{"formula": "CsLa(SO4)2", "sg": "P21/c", "case": "(10-2) surface, ending in O over O, O and SO", "xc": "r²SCAN", "surface energy σ [J m-2]": 0.30}
{"formula": "Na3BeAlSi2O8", "sg": "P21212", "case": "(011) surface, ending in 2 O over Be", "xc": "r²SCAN", "surface energy σ [J m-2]": 1.06}